Q: What does r²SCAN+D3(BJ) give for a Sn_Bi center (site 1 of 3) in Bi3SbSe3Te3 [Cm] (1 in 12)?
A: The energy of substitution is 0.4 eV.

Task: estimate the HSE06 result for an As_Co center (site 2 of 2) in C14 Co2Ta (1 in 24) (remark: doubtful: it includes the strain energy of another functional's geometry).
Answer: energy of substitution -1.6 eV

Q: What does r²SCAN give for a La_Sr center in MgSrH4 [Cmc21] (1 in 8)?
A: The energy of substitution is 0.6 eV.

Q: What does r²SCAN give for an Ag_Ti center in FeB-type titanium monosilicide (1 in 16)?
A: The energy of substitution is 3.5 eV.

Task: estimate the LDA result for a Cu_Au center in InAu2Ni [P4/mmm] (1 in 16) (remark: doubtful: it includes the strain energy of another functional's geometry).
Answer: energy of substitution 0.1 eV

Task: estimate the PBEsol result for an Al_Zn center (site 6 of 8) in Zn8S3Te5 [Pm] (1 in 16).
Answer: energy of substitution 0.7 eV

Task: estimate the HSE06 result for a S_P center (site 1 of 2) in In2NP [P3m1] (1 in 8) (remark: doubtful: it includes the strain energy of another functional's geometry).
Answer: energy of substitution -0.9 eV

Q: What does HSE06 give for a Zr_Ti center (14-fold site) in Sn7Ti10 [P-31m] (1 in 20) (remark: doubtful: it includes the strain energy of another functional's geometry)?
A: The energy of substitution is -0.1 eV.

Task: estimate the r²SCAN result for Fe substituting for Si in Co2HfSi2 [I4/mmm] (1 in 10).
Answer: energy of substitution 2.8 eV

Task: estimate the HSE06 result for In substituting for Ga in LaRh2GaGe [I4mm] (1 in 5).
Answer: energy of substitution 1.0 eV

Q: What does r²SCAN give for a C_B center in Rh5TiSc2B2 [P4/mbm] (1 in 8)?
A: The energy of substitution is 2.2 eV.

Task: estimate the PET-OMat-S (machine-learned potential) result for a Pt_Pd center (4-fold site) in Pd3Te4 [I41/amd] (1 in 12).
Answer: energy of substitution 0.2 eV

Q: What does MS1 give for Si substituting for Au in AuIn2 [Fm-3m] (1 in 8) (remark: doubtful: it includes the strain energy of another functional's geometry)?
A: The energy of substitution is 2.0 eV.

Task: estimate the optB88-vdW result for an I_Se center in MgIn2Se4 (magnesium indium selenide) [I-4] (1 in 20) (remark: doubtful: it includes the strain energy of another functional's geometry).
Answer: energy of substitution 0.7 eV

Task: estimate the SevenNet-0 (machine-learned potential) result for Lu substituting for Pt in 1T-PtSe2 [P-3m1] (1 in 9) (remark: doubtful: it includes the strain energy of another functional's geometry).
Answer: energy of substitution -2.6 eV

Task: estimate the PBEsol result for Li substituting for In in delafossite CuInO2 [R-3m] (1 in 7).
Answer: energy of substitution 1.1 eV

Q: What does PBEsol give for S substituting for N in Hf2CN [I41/amd] (1 in 8)?
A: The energy of substitution is 2.2 eV.

Task: estimate the PBEsol result for a Mo_Sn center in SnTi3 [Pm-3m] (1 in 8).
Answer: energy of substitution 1.2 eV

Q: What does MACE-MPA-0+D3(BJ) (machine-learned potential) give for a Br_S center (site 2 of 10) in VZr2Hf2S10 [P3m1] (1 in 30)?
A: The energy of substitution is -0.5 eV.

Task: estimate the rev-vdW-DF2 result for Ti substituting for V in Ta2V3Co [R-3m] (1 in 12) (remark: doubtful: it includes the strain energy of another functional's geometry).
Answer: energy of substitution 0.2 eV

Task: estimate the N12 result for a N_O center (site 4 of 8) in Ti4LaCa3O12 [Pm] (1 in 24) (remark: doubtful: it includes the strain energy of another functional's geometry).
Answer: energy of substitution 3.5 eV

Q: What does PBEsol give for Nb substituting for V (next to 4 Ti and 4 V) in TiV2Ir [F-43m] (1 in 16)?
A: The energy of substitution is 0.2 eV.

Q: What does HSE06 give for an O_N center in Zr3MgN [Pmmm] (1 in 6)?
A: The energy of substitution is -1.4 eV.

Task: estimate the PET-OMat-S (machine-learned potential) result for Fe substituting for Nb in NbCo2 [Fd-3m] (1 in 8).
Answer: energy of substitution 0.7 eV